DFT results

At the r²SCAN level, Be2Zn3SSe4 (space group R3m) shows an E_form of -0.9 eV/atom.
According to GGA-PBEsol, Ga2Au3B (space group Pmm2, orthorhombic) has an E_form of 0.2 eV/atom.
According to HSE, SnC6Si (space group P3m1, trigonal) has an E_form of 1.1 eV/atom.
At the HSE level, IrPdGeSi (space group Cmmm, orthorhombic) shows an E_form of -0.4 eV/atom.
At the DFT-LDA level, Y4Se5S (space group P-1, triclinic) (remark: doubtful: it includes the strain energy of another functional's geometry) shows an E_form of -1.9 eV/atom.
At the DFT-LDA level, ScBi3Se4Te2 (space group Cm) (remark: doubtful: it includes the strain energy of another functional's geometry) shows an E_form of -0.6 eV/atom.
According to r²SCAN, HgSnCs2I6 (space group R-3, rhombohedral) has an E_form of -1.1 eV/atom.
At the WC level, Ga2Ta2ScHf (space group Imma, orthorhombic) (remark: doubtful: it includes the strain energy of another functional's geometry) shows an E_form of -0.3 eV/atom.
According to SCAN, Hf2Sc2O7 (space group C2/m, monoclinic) (remark: doubtful: it includes the strain energy of another functional's geometry) has an E_form of -3.8 eV/atom.
According to HSE, AgPt2Hf (space group I4/mmm, tetragonal) has an E_form of -0.9 eV/atom.
At the HSE level, Zn2AgZr (space group F-43m, cubic) shows an E_form of -0.1 eV/atom.
According to r2SCAN+SOC, ZnBeSi2Sb4 (space group I-4, tetragonal) has an E_form of 0.0 eV/atom.
According to LAK, WMoSSe3 (space group P3m1) (remark: doubtful: it includes the strain energy of another functional's geometry) has an E_form of -0.6 eV/atom.
According to DFT-LDA, BiAuLiCs (space group Ama2, orthorhombic) has an E_form of -0.4 eV/atom.
According to r²SCAN, SnY2Se (space group R-3m, rhombohedral) has an E_form of -1.5 eV/atom.
According to PET-OMAD-S (machine-learned potential), AlB3N3As (space group R3m, rhombohedral) has an E_form of -0.5 eV/atom.